[r²SCAN] amorphous InGaZnO₄ cooled from the melt at 270 K/ps, O atom (bonded to 2 In and 1 Zn; 3.21 Å from the defect) at an O vacancy (charge +2; the missing O was bonded to 2 In and 1 Ga; nearest metals Ga at 2.1 Å, In at 2.4 Å, In at 2.8 Å, Ga at 3.5 Å and In at 3.8 Å) (remark: not checked against measurements; a learned potential made the glass; includes a lasting rearrangement of the glass; without the cell's charged background, about 0.2 eV higher per unit of positive charge; with the core hole its sign may differ): initial-state O 1s binding-energy shift (relative to its element's mean in the defect-free film) = 0.01 eV, initial-state O 1s binding-energy shift (relative to the same atom without the defect) = 0.39 eV